Simulation summary

Compound & Symmetry & System & Method & Remark & Result \\
\hline
C1 N1 Nb1 Ti1 & P4/mmm & - & PET-OMat-S (machine-learned potential) & - & bulk modulus 287 GPa \\
Cr8TlO13 & R-3 & - & PBE+U & - & lattice constant a 7.840 Å; lattice constant c 14.09 Å \\
WMoC2 & Pmm2 & +0.8% uniaxial strain along [010] & PW91 & - & density of states within about 0.2 eV of the Fermi level 0.191 states/eV per atom; mean Fermi velocity 4.825 10⁵ m/s \\
Hf3 O8 Sn1 & I-42m & - & GGA-PBE & - & lowest optical phonon at the zone centre (negative if imaginary) 47.93 cm⁻¹ \\
C1 Ge1 Sn6 & Cm & - & GGA-PBEsol & - & volume 27.6 Å³ per atom \\
V1 W1 & R-3m & - & MACE-MPA-0 (machine-learned potential) & - & volume 14.9 Å³ per atom \\
MnAl3N & P4/mmm & - & SevenNet-l3i5 (machine-learned potential) & doubtful: it relaxed to a cell whose proportions differ from the given one's by over 8% & bulk modulus 75 GPa \\
NbO2 & P42/mnm & on the lattice of VO2 & GGA-PBE & - & density of states within about 0.2 eV of the Fermi level 0.505 states/eV per atom \\
Ga1 In1 P1 Sb1 & R3m & -1.6% uniaxial deformation along [0001] & GGA-PBE & - & lattice constant a 4.304 Å; lattice constant c 21.10 Å; density 4.964 g/cm³; mean distance to the nearest neighbour 2.583 Å; shortest distance from Ga to its first shell of neighbours 2.561 Å; longest distance from Ga to its first shell of neighbours 2.668 Å \\
Ga1 In1 N4 Y2 & R3m & - & GGA-PBEsol & - & density 6.867 g/cm³; mean distance to the nearest neighbour 2.306 Å; lattice constant a 3.324 Å; lattice constant c 31.72 Å; mean distance from the Ga site to its 6 nearest neighbours 2.236 Å \\
Cl1 H1 O1 Sn1 & Pmm2 & - & DFT-LDA & doubtful: it includes the strain energy of another functional's geometry & energy of formation -1.16 eV per atom \\
K3 Nb2 O9 Ta1 & Cm & -2% equibiaxial strain in (100) & GGA-PBE & doubtful & hole mass (harmonic mean over directions) 1.516 m_e \\
Cu1 In1 Sn1 & Amm2 & - & GGA-PBEsol & - & lattice constant a 2.940 Å; lattice constant b 3.349 Å; lattice constant c 12.33 Å; density 8.125 g/cm³; mean distance to the nearest neighbour 2.818 Å \\
W2Se3Te & Imm2 & -2.4% biaxial strain in the (010) plane & PBE+D3(BJ) & - & hole mass (harmonic mean over directions) 1.049 m_e; energy relative to the unstrained cell 16.99 meV/atom; mean in-plane stress, positive in tension -5.559 GPa \\
MgCdTe2 & P3m1 & +4.5% shear strain between [1-100] and [0001] & DFT-LDA & - & hole mass (harmonic mean over directions) 0.256 m_e; energy relative to the unstrained cell 2.368 meV/atom; shear stress 0.476 GPa \\
Se1 Te1 W1 & - & nanosheet, uniaxial ε = -0.5% along the shortest lattice translation & HSE06@PBE & - & calculated band gap 1.84 eV \\
SnGeSi6O16 & C2 & -2% biaxial strain in the (010) plane & GGA-PBEsol & - & mean electron mass 0.75 electron masses \\
HfTiZr2O8 & C222 & - & GGA-PBEsol & - & energy of formation -3.38 eV per atom \\
Hf2 Nb1 O8 Zr1 & Pmm2 & +1.5% uniaxial deformation along [100] & GGA-PBE & - & lattice constant a 3.649 Å; lattice constant b 3.565 Å; lattice constant c 10.40 Å; density 8.211 g/cm³; mean distance to the nearest neighbour 2.063 Å; shortest distance from Nb to its first shell of neighbours 2.035 Å \\
Ta1 Ti1 & Cmmm & - & r²SCAN & - & energy of formation 0.08 eV per atom \\
Bi1 Li2 Nb1 O6 & R-3 & - & r²SCAN & - & mean electron mass 0.66 electron masses \\
Hf4 Se5 Te3 & Cm & Cm ordering, 50% unlike pairs & optB88-vdW & - & calculated band gap 0.00 eV \\
RuPt & R-3m & - & DFT-LDA & - & volume 13.9 Å³ per atom \\
In3GaSe4 & P3m1 & +1% biaxial strain in the (0001) plane & PET-MAD-S 1.6+D3(BJ) (machine-learned potential) & - & volume 28.5 Å³ per atom \\
Al1 Au1 & Fd-3m & fixed LiAl cell & MACE-MPA-0 (machine-learned potential) & - & lowest optical phonon at the zone centre (negative if imaginary) 127.3 cm⁻¹ \\
Al1 Bi2 O6 Ru1 & R-3 & - & r²SCAN & - & density of states within about 0.2 eV of the Fermi level 0.401 states/eV per atom; spin polarisation near the Fermi level -99.85 %; largest spin moment on one atom 0.764 μB \\
CuAu-I ordered InGaAs2 & P-4m2 & +0.8% equibiaxial strain in (001) & CHGNet 0.3.0 (machine-learned potential) & - & energy relative to the unstrained cell 0.261 meV/atom; mean in-plane stress, positive in tension 0.197 GPa \\
Mn3 Ta1 Zn4 & Cmmm & -1.5% equibiaxial strain in (100) & GGA-PBEsol & - & density of states within about 0.2 eV of the Fermi level 0.667 states/eV per atom; spin polarisation near the Fermi level -12.10 %; largest spin moment on one atom 2.889 μB; energy relative to the unstrained cell 1.971 meV/atom; mean in-plane stress, positive in tension -1.567 GPa \\
As1 Ga5 P4 & I-4 & - & WC & - & hole mass (harmonic mean over directions) 0.185 m_e \\
Hf1 Si4 Ta1 W2 & Pmmm & - & PET-MAD-S 1.6 (machine-learned potential) & - & volume 15.5 Å³ per atom \\
B2 Hf1 & P6/mmm & fixed NbB2 cell & GGA-PBE & without LO-TO splitting & top optical phonon 830 cm⁻¹ \\
A15 V3Si & - & (111) in-plane biaxial strain of +1%, no out-of-plane cell relaxation & r²SCAN & - & lowest optical phonon at the zone centre (negative if imaginary) 93.80 cm⁻¹ \\